First-principles data

We ran GGA-PBEsol on Ag_1 on Rh(110) and found that its nearest Rh neighbor distance in the transition-state geometry of the most favorable hop is 2.59 Å, its zTS − z_top(clean) for the lowest-barrier hop is 1.64 Å, its Bader charge at the transition state of the lowest-barrier hop is 0.07 e and its Hirshfeld spin moment (absolute value) of the diffusing adatom at the top of the lowest hopping barrier is 0.00 μB.